Computed values

We ran VASP (HSE06 single points, Freysoldt) on HfO2:Nb (5 nm, uncomplexed Nb) on SiO2 (3.8 nm) and found that its binding energy Eb is 0.000 eV, its MW is 2.65 V, its log10 of the retention time in seconds is 11 and its log₁₀(t_erase/s) is -0.816.